When Pb2ZrHfO6 (I4mm) (on the lattice of Pb2ZrTiO6) is calculated with GGA-PBEsol, the calculated band gap is 2.17 eV. When rhombohedral Al5P3Sb2 (R3m, rhombohedral) is calculated with PET-OMat-S (machine-learned potential), the shear modulus (Hill average) is 34.26 GPa, the Young's modulus (Hill average) is 87.06 GPa, the elastic constant C11 is 110.5 GPa, the elastic constant C12 is 36.91 GPa, the elastic constant C13 is 36.21 GPa and the elastic constant C33 is 131.5 GPa. We ran DFT-LDA on rutile tin(IV) oxide (P42/mnm, tetragonal) (uniaxial [001] strain of +1.5%) and found that its lowest optical phonon at the zone centre (negative if imaginary) is 102.1 cm⁻¹. We ran HSE06@PBE on wurtzite zinc monoselenide (P63mc, hexagonal) ((0001) plane strained biaxially by +3%) and found that its calculated smallest direct gap is 2.163 eV. In experiments on unstrained ZnSe (wurtzite, P63mc), the band gap is 2.8 eV. When rhombohedral CdV2SnO6 (R3, rhombohedral) is calculated with PBEsol+U, the density of states within about 0.2 eV of the Fermi level is 0.501 states/eV per atom, the spin polarisation near the Fermi level is 100 % and the largest spin moment on one atom is 1.265 μB. We ran MACE-MPA-0 (machine-learned potential) on monoclinic SnGe3Se2Te2 (C2/m, monoclinic) (remark: without LO-TO splitting) and found that its top optical phonon is 160 cm-1. We ran GFN1-xTB (tight binding) on orthorhombic TaWMo2Se8 (Pmm2, orthorhombic) ((010) plane strained biaxially by +3%) and found that its density of states within about 0.4 eV of the Fermi level is 0.310 states/eV per atom, its energy relative to the unstrained cell is 17.94 meV/atom and its mean in-plane stress, positive in tension is 4.746 GPa. We ran GGA-PBEsol on arsenopyrite-type cobalt diantimonide ((001) plane strained biaxially by +2%) and found that its longest distance from Co to its first shell of neighbours is 2.598 Å and its strain normal to the (001) plane is -1.243 %. When tetragonal In2PAs (P-4m2, tetragonal) is calculated with PET-OMat-S (machine-learned potential) (remark: without LO-TO splitting), the top optical phonon is 282 cm-1. When beta-tin germanium is calculated with GGA-PBE, the density of states within about 0.2 eV of the Fermi level is 0.412 states/eV per atom, the mean Fermi velocity is 13.28 10⁵ m/s, the shear modulus (Hill average) is 35.61 GPa, the Young's modulus (Hill average) is 91.24 GPa and the energy relative to the diamond structure is 220.7 meV/atom. In experiments on Ge (Fd-3m), the shear modulus is 54.5 GPa (isotropic aggregate from single-crystal data) and the Young's modulus is 132 GPa. We ran r²SCAN on tetragonal WMoO6 (P4/mmm, tetragonal) (ordered, space group P4/mmm, 67% unlike pairs) and found that its volume is 13.7 Å³/atom. We ran GGA-PBE on Cu3Au-type PtCu3 and found that its mean distance to the nearest neighbour is 2.636 Å, its lattice constant a is 3.728 Å and its mean distance from the Cu site to its 12 nearest neighbours is 2.636 Å. Experiment gives it a = 3.717 Å (cubic).